First-principles data

[PET-OMat-S (machine-learned potential)] Sn₂HfGeN₄ [Cm]: formation energy referenced to the Ima2 phases of SnGeN₂ and SnHfN₂ = 10.81 meV/atom
[DFT (PBE)] Sn₄Hf₃GeN₈ [Pm] (remark: doubtful: it includes the strain energy of another functional's geometry): formation energy referenced to the Ima2 phases of SnGeN₂ and SnHfN₂ = 2.528 meV/atom